[r2SCAN+rVV10] wurtzite AlN alloyed with Si at 4.17% of the metal sites and C at 4.17% of the non-metal sites, no applied stress, one SQS realization with cell contents Al46Si2C2N46: mean Bader charge of Al = 2.50 e, mean Bader charge of Si = 3.09 e, mean Bader charge of N = -2.50 e, mean Bader charge of C = -3.05 e
[r2SCAN+rVV10] B-doped zinc-blende Al0.67Sc0.33N (2.08% of cations replaced), no applied stress, one SQS realization with cell contents Al31Sc16BN48: mean Bader charge of Al = 2.48 e, mean Bader charge of Sc = 1.86 e, mean Bader charge of B = 2.15 e, mean Bader charge of N = -2.27 e
[r2SCAN+rVV10] orthorhombic antipolar Hf0.5Zr0.5O2 (space group No. 61, Pbca) containing aluminum on 12.5% of its cation sites and charge-balancing oxygen vacancies on 3.12% of its O sites, no applied stress, one SQS realization with cell contents Hf14Zr14Al4O62: mean Bader charge of Al = 2.59 e, mean Bader charge of Hf = 2.72 e, mean Bader charge of Zr = 2.68 e, mean Bader charge of O = -1.39 e
[r2SCAN+rVV10] layered hexagonal (held flat) AlN with Sc on 33.3% of the cation sites, clamped to the wurtzite phase's (0001) plane at +1% biaxial strain, one quasi-random Al32Sc16N48 cell: mean Bader charge of Al = 2.52 e, mean Bader charge of Sc = 1.86 e, mean Bader charge of N = -2.30 e
[r2SCAN+rVV10] gadolinium-doped wurtzite Al0.75Sc0.25N (2.08% of cation sites), no applied stress, one SQS realization with cell contents Al35Sc12GdN48: mean Bader charge of Al = 2.49 e, mean Bader charge of Sc = 1.88 e, mean Bader charge of Gd = 1.84 e, mean Bader charge of N = -2.33 e
[r2SCAN+rVV10] wurtzite Al0.67Sc0.33N with 4.17% Zn and 4.17% Ti on the cation sublattice, no applied stress, one SQS realization with cell contents Al28Sc16Ti2Zn2N48: mean Bader charge of Al = 2.49 e, mean Bader charge of Sc = 1.88 e, mean Bader charge of Ti = 2.03 e, mean Bader charge of Zn = 1.08 e, mean Bader charge of N = -2.21 e
[r2SCAN+rVV10] wurtzite AlN:La with 25% cation substitution and La columns running along the c axis, Al36La12N48 supercell, zero stress: mean Bader charge of Al = 2.47 e, mean Bader charge of La = 1.82 e, mean Bader charge of N = -2.31 e
[r2SCAN+rVV10] layered hexagonal (held flat) Al0.67Sc0.33N with Ga on 8.33% of the cation sites, clamped to the wurtzite phase's (0001) plane at +1% biaxial strain, one quasi-random Al28Sc16Ga4N48 cell: mean Bader charge of Al = 2.52 e, mean Bader charge of Sc = 1.86 e, mean Bader charge of Ga = 1.68 e, mean Bader charge of N = -2.23 e
[r2SCAN+rVV10] orthorhombic antipolar HfO2 (space group No. 61, Pbca) containing aluminum on 6.25% of its cation sites and charge-balancing oxygen vacancies on 1.56% of its O sites, on a (111) polar-phase template at +2% epitaxial strain, in its own energetically favored orientation, one Hf30Al2O63 quasirandom configuration: mean Bader charge of Al = 2.59 e, mean Bader charge of Hf = 2.73 e, mean Bader charge of O = -1.38 e
[r2SCAN+rVV10] AlN, layered hexagonal, buckling suppressed by constraint, cation-site dopants Mg (16.7%) and Ta (8.33%), epitaxially strained to the (0001) plane of the wurtzite phase at +2% biaxial strain, single Al36Mg8Ta4N48 SQS: mean Bader charge of Al = 2.52 e, mean Bader charge of Mg = 1.70 e, mean Bader charge of Ta = 2.54 e, mean Bader charge of N = -2.39 e
[r2SCAN+rVV10] layered hexagonal AlN doped with 16.7 cat% Lu, held flat, epitaxially strained to the (0001) plane of the wurtzite phase at -2% biaxial strain, single Al40Lu8N48 SQS: mean Bader charge of Al = 2.51 e, mean Bader charge of Lu = 1.90 e, mean Bader charge of N = -2.41 e
[r2SCAN+rVV10] Gd-doped zinc-blende Al0.67Sc0.33N (16.7% of cations replaced), no applied stress, one SQS realization with cell contents Al24Sc16Gd8N48: mean Bader charge of Al = 2.47 e, mean Bader charge of Sc = 1.86 e, mean Bader charge of Gd = 1.83 e, mean Bader charge of N = -2.16 e